First-principles data

We ran r²SCAN+rVV10 on Cs3Sm3NpS8 (R-3m) and found that its electron mass m* in the basal (ab) plane is 2.8 m0.
When C10H8N12O2Zn2 (C2/c, #15) is calculated with r²SCAN+rVV10, the electron effective mass along the b axis is 4.8 m0, the electron effective mass at 11° from the a axis is 5.0 m0 and the electron effective mass at 11° from the normal to the ab plane is 9.5 m0.
We ran r²SCAN+rVV10 on Sr17Ta10S42 (P1) and found that its effective electron mass at 5° to the [111] direction is 5.6 m0 and its effective electron mass at 10° to the [01−1] direction is 23 m0.
When Ag2RhF8 (C2/m, #12) is calculated with r2SCAN, the effective electron mass at 13° to the [101] direction is 0.76 m0, the effective electron mass at 24° to the [10−1] direction is 3.2 m0 and the electron effective mass along the b axis is 17 m0.
When NaCo(CO3)2 (R-3, #148) is calculated with r²SCAN+U, the electron mass m* in the basal (ab) plane is 8.0 m0.
When BaAlIO6 (P312) is calculated with r2SCAN, the electron mass m* in the basal (ab) plane is 0.61 m0 and the electron effective mass along c is 0.85 m0.
When Pb(BF4)2 (C2/m, #12) is calculated with r2SCAN, the effective electron mass at 21° to the [10−1] direction is 0.96 m0, the electron effective mass along the b axis is 1.1 m0 and the effective electron mass at 29° to the [101] direction is 1.5 m0.
We ran r2SCAN on K6H5Cl (C2/m, #12) and found that its effective electron mass at 10° to the [101] direction is 0.89 m0, its effective electron mass at 11° to the [10−1] direction is 1.1 m0 and its electron effective mass along the b axis is 1.1 m0.
When BaSrCaWO6 (Cm) is calculated with r2SCAN, the electron effective mass along the b axis is 0.88 m0, the m_e* (6° from [001]) is 0.99 m0 and the effective mass of conduction electrons along a direction inclined 6° to the reciprocal lattice vector a* is 1.5 m0.
We ran r²SCAN+rVV10 on Sn2Se3S (Pm, #6) and found that its electron effective mass along c is 0.32 m0, its electron effective mass along the b axis is 0.46 m0 and its m_e* along a is 0.65 m0.
When PbNb(PO4)2 (C2/m, #12) is calculated with r2SCAN, the conduction-band effective mass along the bc-plane normal is 4.7 m0, the electron effective mass along the b axis is 4.7 m0 and the electron effective mass along c is 11 m0.
When CsAgSeBr6 (P312, #149) is calculated with r²SCAN+rVV10, the electron mass m* in the basal (ab) plane is 9.3 m0 and the electron effective mass along c is 4.3 m0.